Calculated properties

According to RPBE ΔSCF on r2SCAN+rVV10 geometries, a surface Ru atom (bonded to 9 Ru, and to Si of the adsorbate; level with the adsorbate-free surface's top heavy atom; one of 3 alike) beside intact adsorbed SiF2 on adsorbate-free Ru (0001) facet (coverage 0.99 per nm²) (remark: its lab check passed, but had no case like this) has a Ru 3d5/2 BE (vs. EF, one-point calibration to experiment) of 279.59 eV and a XPS chemical shift of Ru 3d5/2 from the substrate component of -0.41 eV.
At the RPBE//ωB97M-V level, the gas-phase reaction SiH3Cl → SiH2 + HCl (remark: the same calculation in ωB97M-V missed its lab check on main-group barriers; the saddle lies below the separated products) shows a one-step enthalpy of activation, 298 K of 264.9 kJ mol⁻¹.
At the r2SCAN+rVV10 level, a surface Ni atom (bonded to 4 Si, and to In of the adsorbate; level with the adsorbate-free surface's top heavy atom) beside reacted InCl3 (split into In (on Ni) and 3 × Cl (on Si)) on clean (010)-oriented NiSi surface (Pnma convention, b shorter than a and c) (coverage 0.89 per nm²) (remark: the thin slab distorts; the surface is metastable, as it has a lower form; other products may be lower) shows a shortest Ni–Si bond length of 2.21 Å, a length of the longest nickel–silicon bond of 2.36 Å and a Ni–In bond length to the adsorbate of 2.56 Å.
At the PBE0-D3(BJ) level, the gas-phase reaction GeCl3(NEt2) → GeCl3(NHEt) + C2H4 shows a size of the imaginary frequency along the reaction coordinate at the transition state of 1077 cm-1, an interatomic distance between carbon and hydrogen in the transition state, for the bond that breaks of 1.742 Å, an interatomic distance between nitrogen and carbon in the transition state, for the bond that breaks of 1.608 Å and a forming N-H bond length in the transition state of 1.132 Å.
At the r2SCAN-D4/SMD//B3LYP-D4 level, the aqueous cleavage of the B-O bond of B(OH)2-OPO(OH)2 (a cluster model of borophosphosilicate glass) by acid hydrolysis with H3O⁺ (3 further explicit waters, etchant at 1 mol/L, associative path) (remark: this method missed its lab check; probably too high, as the hydronium must stay beside the bond) shows an overall free-energy barrier ΔG‡ (25 °C, largest climb from the reactants or any earlier minimum) of 37.2 kJ mol⁻¹ and a log10 of the pseudo-first-order Eyring rate constant per bond in s⁻¹ at 25 °C and 1 mol/L etchant of 6.3.
According to r2SCAN-D4//ωB97X-D3(BJ), gaseous CBr3I (name: tribromoiodomethane) (remark: this method's mean absolute error is over its lab check's limit) has an IP_vert of 9.17 eV.
According to r2SCAN+rVV10//rev-vdW-DF2, the reaction H2O* + O* → 2 OH* on Si-terminated hexagonal MoSi2(10-11) (remark: the same calculation in rev-vdW-DF2 missed its lab check) has an Ea relative to separately adsorbed reactants of 0.18 eV.
At the r2SCAN ΔSCF on r2SCAN+rVV10 geometries level, a C atom (bonded to 3 H and C) of intact adsorbed acetic acid on amorphous HfO₂ bearing 6.7 OH groups per square nanometer (coverage 0.84 per nm²) (remark: not checked against measurements; one small patch, and a learned potential made the glass) shows a C 1s binding energy shift relative to C bonded to 3 H and C in gas-phase AcOH of -0.87 eV, an initial-state C 1s CLS vs. C with 3 H and one C as nearest neighbors in AcOH vapor of 0.34 eV and a C 1s BE shift due to final-state effects (ref. C bound to 3 H and C in AcOH vapour) of -1.21 eV.
At the DFT-r2SCAN level, a free-standing (100) slab, 1.91 nm thick, of TiN (space group Fm3̄m) (9 atomic layers, 300 K, current along [001]) (remark: not checked against measurements) shows a ballistic-limit G/W of 27.1 G₀/nm, a ballistic conductance per unit area of 1.10 ×10¹⁵ S/m², an area-normalized ballistic conductance relative to bulk of 0.979 and a conductivity ratio σ/σ_bulk assuming equal, constant relaxation times of 0.930.
At the ωB97M-V//r2SCAN+rVV10 level, Hf(NMe2)4 adsorbed on Si0.5Ge0.5(100), with OH on each dimer's Si and H on its Ge, on alternate sides of the row (coverage 0.82 per nm², reacted: HfC8H25N4 (with H from the surface, on O)) (remark: not checked against measurements; one random arrangement of the alloy; other products may be lower) shows a reactive chemisorption energy, gas-phase reference (negative = exothermic) of -2.61 eV.
At the a mean-field microkinetic model on optB88-vdW//rev-vdW-DF2 (worse than guessing on published processes) level, thermal ALD of RhSi on Si-terminated MnP-type RhSi(011) (b < a < c) using CpRh(C2H4)2 followed by Si₂H₆ (doses: 10 Pa for 2 s then 100 Pa for 10 s, with 5 s purges) (remark: this model missed its lab check; the model has no sink for the precursor's carbon, so any that stays limits growth; self-limited growth, with solid SiC favoured) shows a net areal density of Rh atoms added per cycle at 300 °C of 1.2 atoms/nm² and a net areal density of Si atoms added per cycle at 300 °C of 1.6 atoms/nm².
At the DFT-r2SCAN level, W₂N (space group I4₁/amd) (remark: not checked against measurements; the phonons aren't converged; the lattice has imaginary phonons at 295 K in one or more functionals) shows an a-axis ρ₀λ figure of merit in the constant-mean-free-path approximation of 8.13 ×10⁻¹⁶ Ω m², a ρ₀λ product along c (constant mean free path approximation) of 10.5 ×10⁻¹⁶ Ω m² and an orientation-averaged ρ₀λ figure of merit in the constant-mean-free-path approximation of 8.79 ×10⁻¹⁶ Ω m².